[NiCl2(H2O)4]⁺(aq), oct., spin mult. 2
functional: B3LYP-D4/C-PCM with no outer waters
remark: spin-contaminated
d_min(Ni–Cl): 2.397 Å
greatest distance from Ni to a bonded Cl atom: 2.404 Å
r_min(Ni–O_water): 2.068 Å
maximum Ni–O(water) bond length: 2.087 Å